## (001)-oriented orthorhombic Pd2S3 surface (Pmmn)
r2SCAN+rVV10 results
surface energy: 0.13 J/m2

## (21-1)-oriented monoclinic bismuth arsenate surface (P21/c)
r2SCAN meta-GGA results
surface energy: 0.45 J/m2

## (111)-oriented triclinic Cs7Zn12InSe16 surface (P1)
r2SCAN+rVV10 results
surface energy: 0.45 J/m2

## ZnAl2S4 (Fd-3m), (100) surface
r2SCAN meta-GGA results
surface energy: 0.65 J/m2

## (101)-oriented tetragonal ZrRh2Bi surface (I4/mmm)
DFT (PBEsol) results
surface energy: 1.21 J/m2

## TiMnCo (Cmcm), (113) surface
r2SCAN meta-GGA results
surface energy: 2.37 J/m2

## (100)-oriented cubic AuGaAl surface (F-43m)
r2SCAN meta-GGA results
surface energy: 1.23 J/m2

## Cu2AuO4 (C2/c), (100) surface
r2SCAN+U+rVV10 results
surface energy: 1.48 J/m2

## (101)-oriented tetragonal Sr5Bi3O surface (I4/mcm)
r2SCAN+rVV10 results
remark: perhaps lowered by a distortion
surface energy: 0.69 J/m2

## (100)-oriented monoclinic Cd4ZnBe3S8 surface (C2)
r2SCAN+rVV10 results
surface energy: 0.79 J/m2

## (121)-oriented orthorhombic Yb3SiO surface (Pnma)
r2SCAN+rVV10 results
surface energy: 1.23 J/m2

## Ba3(BO3)P (P63/mmc), (10-10) surface
r2SCAN meta-GGA results
surface energy: 0.73 J/m2

## (01-12)-oriented rhombohedral Zn15Hf16GeO48 surface (R3)
r2SCAN meta-GGA results
remark: may be polar
surface energy: 1.40 J/m2

## NaThPd6 (P4/mmm), (211) surface
r2SCAN meta-GGA results
surface energy: 1.38 J/m2

## Os3Ga2Ge3 (P-4n2), (113) surface
r2SCAN meta-GGA results
remark: may be polar
surface energy: 1.95 J/m2

## (100)-oriented tetragonal BaFeO3 surface (I4/mmm)
r2SCAN meta-GGA results
surface energy: 0.94 J/m2

## (11-1)-oriented NaInSi2O6 pyroxene surface
r2SCAN meta-GGA results
surface energy: 0.94 J/m2

## FeRuGa6 (Cmmm), (021) surface, no spin
r2SCAN meta-GGA results
remark: may be polar
surface energy: 1.35 J/m2

## paramelaconite (Cu4O3), (114) surface
r2SCAN+U+rVV10 results
remark: may be polar
surface energy: 1.44 J/m2

## (001)-oriented monoclinic K7Zn4InSe8 surface (Pm)
r2SCAN meta-GGA results
surface energy: 0.16 J/m2

## (123)-oriented orthorhombic Fe5Al6 surface (Immm)
r2SCAN meta-GGA results
surface energy: 1.68 J/m2

## (01-18)-oriented rhombohedral ZnAlAsSe surface (R3m)
r2SCAN+rVV10 results
surface energy: 0.78 J/m2

## (331)-oriented cubic MgRhIn surface (F-43m)
DFT (PBEsol) results
surface energy: 1.06 J/m2

## (310)-oriented NbO-type tungsten mononitride surface
r2SCAN meta-GGA results
surface energy: 2.58 J/m2